formula, space group, system, theory, remark, result
amorphous In-Ga-Zn oxide (In:Ga:Zn = 1:3:2), -, "O atom (bonded to 1 In, 1 Ga and 3 Zn; 3.83 Å from the defect) at interstitial H (charge -1; as a hydroxyl; nearest metals Zn at 2.6 Å, Ga at 2.6 Å, Ga at 2.7 Å, In at 3.3 Å and In at 3.3 Å)", r2SCAN, "not checked against measurements; a learned potential made the glass; metals trap two of the electrons, and in HSE06 such forms are almost never as stable as charge +1; without the cell's charged background, about 0.2 eV higher per unit of positive charge; with the core hole its sign may differ", "ΔEB(O 1s, initial state) with respect to the pristine-film O average -0.17 eV; ΔEB(O 1s, initial state) with respect to the same site in the defect-free cell -0.04 eV"
NiSi, Pnma, "He trapped at a vacancy of Si, He next to 6 Ni and 4 Si", PBEsol on rescaled r²SCAN geometries, not checked against measurements, "interstitial He–vacancy binding energy without zero-point correction (positive = attractive) 2.25 eV; Eb(He–vacancy) for interstitial He (positive = bound, incl. r²SCAN ZPE) 2.31 eV"
180°-twisted heterobilayer of PtSe₂ atop HfSe₂ with the stacking sequence AbC AcB, -, "registry given bottom first, anions in caps, strained to a shared lattice constant a", optB86b-vdW, not checked against measurements; sensitive to the choice of valence shells, interlayer separation measured between the facing planes of atoms 3.022 Å
amorphous TiO₂ with 4.1 OH/nm², -, "reaction O-H* + Hf(MeCp)2Me2 → O-Hf(MeCp)Me2* + MeCpH (Hf(MeCp)2Me2 = dimethylbis(methylcyclopentadienyl)hafnium), lateral cell area: 1.46 nm²", HSE06-D3(BJ)//r²SCAN+rVV10, r2SCAN+rVV10 missed its lab check on barriers; one patch of a glass that a learned potential made, activation barrier relative to the adsorbed state 1.17 eV; apparent activation energy relative to the separated reactants -0.35 eV
pseudomorphic Nb on Pt(100), -, -, r²SCAN+rVV10, this method missed its lab check on wetting, energy cost per film atom of growing monolayer 1 from strain-free bulk metal (negative when wetting is favoured) -0.48 eV; areal energy cost of depositing the first monolayer from the bulk metal (negative if favorable) -0.99 J m⁻²; average energy per atom to desorb the whole first monolayer as free atoms 7.24 eV
Mo(110) with 3.6 I/nm² on the terrace, -, "etch step *MoI + *I → MoI2(g) (the Mo is an adatom, and takes I from the terrace), lateral cell area of 1.12 nm²", RPBE//r²SCAN+rVV10, not checked against measurements; other bonds change too, reaction energy with the products still adsorbed 0.02 eV
AlH₂F adsorbed on the (110) facet of Al₃Ti with Al as the terminating layer, -, -, detailed balance with unit sticking on RPBE//rev-vdW-DF2, the same calculation in rev-vdW-DF2 missed its lab check on binding energies, lg(k_des/s⁻¹) at T = 200 °C 3.0; lg(k_des/s⁻¹) at T = 300 °C 5.4; lg(k_des/s⁻¹) at T = 400 °C 7.1
CCH₂CH₂CH(O)CHC on Ru(0001), -, -, RPBE//rev-vdW-DF2, the same calculation in rev-vdW-DF2 missed its lab check, "formation energy referenced to gas-phase CH₄, H₂O and H₂ 7.15 eV"
gaseous TaCl4Br, -, name: bromotetrachlorotantalum, ωB97M-V without VV10//ωB97X-D3(BJ), -, molecular dipole moment 0.18 D
m-HfO₂, -, "substitutional As on the O site, O site, CN = 3 (Hf), d_avg = 2.08 Å, M = 0 μB (q = +3), 1 μB (q = +2), metastable at q = +3", DD-r²SCAN, it has rearranged away from the named sites; one charge is never the lowest (negative U); such values missed their lab check, "Franck–Condon relaxation energy in charge state +3 after a vertical transition from charge state +2 1.55 eV; SHR in charge state +3, from the geometry of charge state +2 38; ħΩ (charge +3, +3/+2 configuration coordinate) 36 meV; Franck–Condon relaxation energy in charge state +2 after a vertical transition from charge state +3 1.87 eV; SHR in charge state +2, from the geometry of charge state +3 68; ħΩ (charge +2, +3/+2 configuration coordinate) 24 meV"
"yttrium-doped Hf₀.₅Zr₀.₅O₂ in the polar Pca2_1 phase, Y on 6.25% of cation sites with compensating V_O on 1.56% of O sites", -, "(001) film, -2% epitaxial strain, one Hf₁₅Zr₁₅Y₂O₆₃ SQS supercell", r²SCAN+rVV10, -, effective coordination number of O 3.4; mean bond length at O sites 2.124 Å
bare W(110) surface, -, "N atom (in H7NSi3; bonded to 3 Si, and to W of the surface) of reacted trisilylamine (split into H8NSi3 (on W) and H (on W)), adsorption density 0.88 nm⁻²", PBEsol ΔSCF on r²SCAN+rVV10 geometries, not checked against measurements; other products may be lower, "nitrogen 1s core-electron binding energy shift (ΔCEBE) from N bonded to 3 Si in gaseous SiH₃(NSi₂H₆), after addition of the work function of the surface without adsorbate -1.51 eV"
InMe3 adsorbed on amorphous SiO2 with 4.1 F per nm², -, "adsorbed as the whole molecule, 0.69 per square nanometre", ωB97M-V//r²SCAN+rVV10, "not checked against measurements; one small patch, and a learned potential made the glass; the surface is metastable, as it has a lower form", adsorption energy (negative if bound) -0.63 eV
clean (100)-oriented TiN surface, -, "reaction IiPr → C9H15N2* + H* (by C-H scission, on the surface's metal atoms; IiPr = 1,3-diisopropylimidazol-2-ylidene), 1.16 nm² slab cell, gas phase at 10 Pa", transition-state theory on r²SCAN+rVV10, this method missed its lab check on sticking probabilities, log10 of the reverse rate constant in s⁻¹ at 250 °C -1.3; log10 of the fraction of impinging molecules that react at 250 °C -4.3
ZrO2, Pca21, interstitial Pt, DD-RSH-CAM, "a lower state may be missing; the guest may have taken a host atom's site; spin-orbit coupling matters here, and is left out; less sure for a partly filled d or f shell; this method missed its lab check", (2−/0) CTL above the VBM 4.50 eV; (2−/0) CTL below the CBM 1.97 eV
Ag, Fm3̄m, "migration of the Ni_Ag–Vac_Ag pair, path: the lowest for long-range travel", PBEsol, -, migration barrier 1.02 eV
HfZrO4, Pc, "Si on Hf's site, polar orthorhombic phase, Hf and Zr in alternate (001) planes, charge +1, spin 1/2, about C1 symmetry, nucleus: Zr with 7 O at 2.03 to 2.27 Å, 3.73 Å from the atom with the most spin", r²SCAN on HSE06 geometries, the isotropic part lacks core polarization; in a test radical the isotropic part was over 25% off the all-electron value, axial hyperfine parameter b of ⁹¹Zr (defined by A∥ = a + 2b) -0.41 MHz
an adlayer of acac on Ru/Si-terminated CsCl-type RuSi(110), -, "1.7 nm² cell, acac: acetylacetonate", r²SCAN+rVV10//rev-vdW-DF2, "not checked against measurements; the surface itself rearranges; a forced packing, past saturation", "average formation energy per adsorbate at a coverage of 4.7 nm⁻², relative to gas-phase CH₄, H₂O and H₂ 6.16 eV"
3C-SiC, F-43m, "vacancy of C next to a vacancy of Si, 3C polytype, charge 0, spin 1, about C3v symmetry, nucleus: C with 4 Si at 1.88 to 1.91 Å, 2.98 Å from the atom with the most spin, mean of 6 alike", r²SCAN on HSE06 geometries, in a test radical the isotropic part was over 25% off the all-electron value, isotropic HFCC for ¹³C 7.25 MHz; axial component b of the carbon-13 hyperfine tensor (A∥ = a + 2b) 1.72 MHz
antipolar orthorhombic ZrO₂ (Pbca) with 12.5% of the cations replaced by Al and 6.25% of the anions by F, -, "fully relaxed Zr₂₈Al₄O₆₀F₄ supercell, one special quasi-random structure", r2SCAN, not checked against measurements; the polar phase is strongly distorted; a more distorted form of the stress-free polar phase is lower, "energy difference from the polar Pca2_1 phase, E − E(Pca2_1) 18.0 meV per formula unit"
disordered RuO₂ on Ru(0001) with an OH density of 3.8 nm⁻² (ruthenium native-oxide model), -, "reaction O-[C4H12NSi]* + MoCl5 → O-MoCl4* + [C4H12NSi]Cl at a full inhibitor layer of bis(dimethylamino)dimethylsilane (bound by SiMe2(NMe2)2 + H* → SiC4H12N* + C2H7N; 1.9 per nm²), 1.57 nm² slab cell, gas phase at 10 Pa", transition-state theory on rev-vdW-DF2//r²SCAN+rVV10, "not checked against measurements; a structure isn't fully relaxed; an upper limit; from a constrained structure, not a true saddle; its electronic state is in doubt; one patch of a glass that a learned potential made; the adsorbed precursor is ionized, so this holds only at about one per cell; the true top may be higher; with estimated vibrations", log10 of the forward rate constant from the adsorbed state (s⁻¹) at 400 °C -8.4
amorphous 3:2:1 indium-gallium-zinc oxide, -, "102 O atoms, pristine, quenched model 1", HSE06 on r²SCAN geometries, such values missed their lab check; a learned potential made the glass, average magnitude of the ¹⁷O quadrupole coupling constant C_Q over all O atoms 3.86 MHz; magnitude of the ¹⁷O quadrupole coupling constant C_Q averaged over the 51 atoms with 3 metal nearest neighbors 4.91 MHz; magnitude of the ¹⁷O quadrupole coupling constant C_Q averaged over the 50 atoms with 4 metal nearest neighbors 2.77 MHz
zinc-blende InP, F-43m, "Sc on In's site, with the pure elements as reservoirs", HSE06, a hybrid suits this metal reservoir poorly; not checked against measurements, formation energy with the Fermi level at midgap -1.46 eV; most stable charge state with the Fermi level at midgap 0.00 e; formation energy at the VBM for charge state 0 -1.46 eV
reaction of adsorbed MoO(NH₂) to form adsorbed Mo(NH)(OH) at the molybdenum/nitrogen-terminated (001) face of beta-phase Mo₂N, -, -, harmonic transition-state theory on rev-vdW-DF2, this method missed its lab check on barriers; a much lower path may exist, "log10 k_fwd (s⁻¹) at 200 °C -13.0; log10 k_fwd (s⁻¹) at 300 °C -8.5; log10 k_fwd (s⁻¹) at 400 °C -5.3; 300 °C reverse rate constant, log10(k/s⁻¹) -3.9"